DFT-r2SCAN predicts that the tantalum tungsten boride TaW₃B₄ in Cm has a volume of 10.5 Å³ per atom. HSE06+D3 gives Al₂BeCsSbTe₃ in C222₁ a calculated least direct gap of 1.95 eV, a calculated band gap with spin-orbit coupling of 1.70 eV, a density of 4.93 g/cm³ and an energy above competing phases of 61 meV/atom.